DFT results

Ba2InGa7 (P-4m2), neutral In-on-Ga antisite (site 2 of 5), 30-atom cell, from the pure elements | HSE (remark: doubtful: it includes the strain energy of another functional's geometry) | energy of formation: 0.15 eV
ordered In₀.₇₅Ga₀.₂₅Se (Cm), Ge on the In site (GeIn) (site 3 of 3), 1 out of 12 | r²SCAN+rVV10 (remark: doubtful) | total magnetic moment per cell: 0.111 μ_B | largest on-site spin moment: 0.022 μ_B
gamma-Ni₂SiO₄, Ca on the Ni site (CaNi), 1 out of 16 | HSE | calculated largest energy gap near the Fermi level: 4.563 eV | calculated highest occupied to lowest unoccupied eigenvalue gap: 4.563 eV | total magnetic moment per cell: 30 μ_B | largest on-site spin moment: 1.745 μ_B
OsFeP₂ (Pmc2₁) | SevenNet-0 (machine-learned potential) (remark: doubtful: it relaxed to a cell whose proportions differ from the given one's by over 8%) | elastic-constant Debye temperature TD: 351.7 K
LaPtSn (P31m), neutral La vacancy defect (VLa), 27-atom cell, μi = μi(pure element) | GGA-PBEsol | energy of formation: 3.44 eV
Ti₅Pt₄Pd (P4/mmm), neutral Ti vacancy defect (VTi) (site 2 of 3), 40-atom cell, μi = μi(pure element) | GGA-PBEsol | energy of formation: 2.47 eV
Mg₃NiO₄ (Cmmm) | OFR2 | largest on-site spin moment: 1.575 μ_B
In₇P₄As₃ (Cm), Hg on the In site (HgIn) (site 3 of 7), 14.3% Hg substitution | HSE | calculated largest energy gap near the Fermi level: 0.522 eV | calculated highest occupied to lowest unoccupied eigenvalue gap: 0.000 eV
Hf₂Cr₃Si (P6₃/mmc) | AM05 | electronic DOS in a window of about ±0.4 eV centered on the Fermi energy: 0.922 states/eV per atom
ZrTe₃ (P2₁/m) | r²SCAN+D3(BJ)+SOC | electronic DOS in a window of about ±0.4 eV centered on the Fermi energy: 0.275 states/eV per atom
Pd₂AgZn (Fm3̄m), neutral antisite Ag on the Pd sublattice (AgPd), 32-atom cell, μi = μi(pure element) | PET-OMAD-S (machine-learned potential) | energy of formation: 0.53 eV
Sr₂CaPbSe₄ (P2/m), neutral Sr vacancy defect (VSr) (site 2 of 2), 32-atom cell, μi = μi(pure element) | r²SCAN | energy of formation: 7.01 eV
LaAgGa₂Al (I4̄m2), (100) surface plane, 6.4 Å thick layer | GGA-PBEsol | electronic DOS in a window of about ±0.2 eV centered on the Fermi energy: 0.575 states/eV per atom
HgP₂ (Pna2₁), (100) surface plane, 14.7 Å thick layer | GGA-PBEsol | E_vac − E_CBM: 3.62 eV
NbMo₂Se₆ (Cm) | optB88-vdW | electronic DOS in a window of about ±0.4 eV centered on the Fermi energy: 0.418 states/eV per atom
MnPtSe₄ (C2/m), freestanding sheet, 2-layer slab | HSE (remark: not the ground state) | calculated energy gap: 0.00 eV
SnGeSe3 (P21/c), neutral Ge vacancy, 40-atom cell, from the pure elements | rVV10 | energy of formation: 2.23 eV
Ba2LaTaO6 (R-3), Se substituting for O, 1 in 18 | HSE | calculated largest energy gap near the Fermi level: 3.703 eV | calculated highest occupied to lowest unoccupied eigenvalue gap: 3.703 eV
Mg3V2O8 (R-3m), (0001) surface, 13.7 Å film | LDA | IP: 7.18 eV
La2IrAu3Ga4 (P-4m2), neutral Ga vacancy (site 1 of 3), 30-atom cell | HSE | electronic DOS in a window of about ±0.4 eV centered on the Fermi energy: 0.460 states/eV per atom
CuZnF₅ (C2/c), Cl on the F site (ClF) (site 1 of 3), 1 out of 20 | SevenNet-l3i5 (machine-learned potential) (remark: not the ground state) | ΔE_sub: 1.71 eV
ordered PbS₀.₅Te₀.₅ (R3m), (112̄0) surface plane, 12.8 Å thick layer | HSE | calculated energy gap: 1.64 eV
HfPd₂Ag (P4/mmm), Ta on the Hf site (TaHf), 1 out of 8 | PET-OMAD-S (machine-learned potential) | ΔE_sub: 1.45 eV
HCuOF (P2₁/c) | RS-DDH | calculated largest energy gap near the Fermi level: 3.990 eV | calculated highest occupied to lowest unoccupied eigenvalue gap: 3.990 eV | largest on-site spin moment: 0.779 μ_B